wurtzite AlN, gold replacing aluminum (AuAl), μ_tot(q = +2) = 2 μB, μ_tot(q = +1) = 3 μB
functional: r2SCAN
remark: one charge would lose its carrier to a band; such barriers missed their lab check, and real ones can be far lower
classical thermal barrier for hole capture from the 1D configuration-coordinate model, starting charge state +1: 0.33 eV

β-Si3N4 (space group P63/m), vacancy of N next to interstitial H, on the N site with 3 Si neighbours at a mean 1.73 Å, net spin 0 μB at charge +2 and 1 μB at charge +1
functional: r2SCAN
remark: one charge is never the lowest (negative U); such barriers missed their lab check, and real ones can be far lower
classical thermal barrier for hole capture from the 1D configuration-coordinate model, starting charge state +1: 0.00 eV
nonradiative hole capture barrier in the Marcus approximation, charge state +1 before capture: 0.02 eV

β-Ga2O3 (space group C2/m), F on O's site next to a vacancy of Ga, on the Ga site with 4 O neighbours at a mean 1.84 Å and the O site with 3 Ga neighbours at a mean 1.91 Å, net spin 1 μB at charge -1 and 0 μB at charge -2, in a metastable form at charge -1
functional: r2SCAN
remark: such barriers missed their lab check, and real ones can be far lower
classical electron trapping barrier from configuration-coordinate potential energy curves, defect charge -1 before capture: 0.26 eV

m-HfO2, carbon-lanthanum pair (CO–LaHf), O sublattice position coordinated by 4 Hf atoms, mean separation 2.20 Å, total spin magnetization 1 μB (charge state -2), 0 μB (charge state -3), metastable state of the -3 defect
functional: r2SCAN
remark: the pair isn't bound at some charges; the host also self-traps holes; such barriers missed their lab check, and real ones can be far lower
classical thermal barrier for hole capture from the 1D configuration-coordinate model, starting charge state -3: 1.59 eV
nonradiative hole capture barrier in the Marcus approximation, charge state -3 before capture: 1.51 eV

α-Al2O3 (space group R-3c, rhombohedral), iron interstitial (Fe_i), μ_tot(q = +4) = 2 μB, μ_tot(q = +3) = 1 μB
functional: HISS
remark: an unsure charge correction; such barriers missed their lab check, and real ones can be far lower
classical thermal barrier for hole capture from the 1D configuration-coordinate model, starting charge state +3: 0.10 eV
nonradiative hole capture barrier in the Marcus approximation, charge state +3 before capture: 0.10 eV

4H-SiC (space group P63mc), Mg on Si's site next to P on C's site, on the quasi-cubic site of C and the quasi-cubic site of Si, net spin 1 μB at charge 0 and 0 μB at charge -1
functional: HSE06
remark: such barriers missed their lab check, and real ones can be far lower
classical electron trapping barrier from configuration-coordinate potential energy curves, defect charge 0 before capture: 1.99 eV
Marcus activation energy for electron capture by the defect in charge state 0: 2.34 eV
nonradiative hole capture barrier in the Marcus approximation, charge state -1 before capture: 0.15 eV